Computed values

α-cristobalite SiO2(101) with 4.9 single silanols per nm², band of the bend of OH bonded to Si (mixed with the Si-O stretch of OH bonded to Si; motion of the slab's own bonds; the 3rd highest in wavenumber of 3 such; 3 modes per cell) at the reacting site after the step O-H* + RuCpEt(CO)2 → O-Ru(C5H5)(CO)2* + C2H6, 1.6 nm² cell by r2SCAN+rVV10 (remark: such values missed their lab check in r2SCAN+rVV10; the product may have lower forms) -> harmonic wavenumber of the band's lowest mode 869 cm-1, harmonic wavenumber of the band's highest mode 901 cm-1
2×1-reconstructed (100) face of silicon with each row consisting of identically oriented NH2–Si–Si–H dimers, band of the wag of NH2 bonded to Si (3 modes per cell) at the reacting site before the step N-H* + SiMe3(NMe2) → N-SiMe3* + HNMe2, 1.2 nm² supercell by r2SCAN+rVV10 -> harmonic wavenumber of the band's lowest mode 532 cm-1, harmonic wavenumber of the band's highest mode 547 cm-1